With DFT (PBEsol), we obtain for trigonal zirconium niobium indium carbide Zr₃NbIn₂C₂ [P3m1] a B_0 of 134 GPa.

Calculations on rhombohedral CaCo₃SiGe₃O₁₂ [R3̄] with PBE0 yield a magnetic moment per atom of 0.45 μ_B/atom.

With DFT (PBEsol), we obtain for orthorhombic InAl₇N₂Sb₆ [Pmm2] (constrained to the InAl₇N₂As₆ lattice) a DOS within ~0.4 eV of E_F of 0.414 states/eV per atom.

With PET-OMAD-S (machine-learned potential), we obtain for rhombohedral In₆GaAs₆Sb [R3m] a B_0 of 52 GPa.

With GFN1-xTB (tight binding), we obtain for tetragonal titanium vanadium carbide TiV₅C₄ [P4/m] a B_0 of 173 GPa.

Calculations on orthorhombic copper indium tin antimonide Cu₄InSn₂Sb [Pmm2] with AM05 (remark: doubtful: it includes the strain energy of another functional's geometry) yield a formation energy of 0.01 eV per atom.

Calculations on Hg2Cd2S3Te [P4mm] with MACE-MPA-0 (machine-learned potential) yield a volume per atom of 25.1 Å³/atom.

Calculations on trigonal ScAl₆BN₈ [P3m1] with r2SCAN meta-GGA yield a hole eff. mass (directional harmonic avg.) of 0.918 m₀.